DFT results

With DFT-HSE06, we obtain for monoclinic CsKLi2ZrSe4 [P2, no. 3] (remark: doubtful: it includes the strain energy of another functional's geometry) a mixing enthalpy with respect to C222 Cs2Li2ZrSe4 and C222 K2Li2ZrSe4 of 2.207 meV per atom.